Computed values

- Mg2La8P3S6 (R-3m): r²SCAN+rVV10 density 5.12 g/cm³, energy above competing phases 28 meV/atom, cohesive energy 5.57 eV/atom, states at Fermi level 0.44 per eV per atom